According to r²SCAN+rVV10, the etch step *Sr + *OH + HCl(g) → *Sr-Cl + H2O(g) (HCl turning OH into H2O, with its Cl going to Sr) on hydroxylated tetragonal SrTiO3(001), SrO-ended, with 3.3 OH that bridge two Sr and 3.3 lattice OH per nm² (1.21 nm² surface cell) (remark: the surface is metastable, as it has a lower form) has a length of the new Sr-Cl bond in the product of 2.84 Å.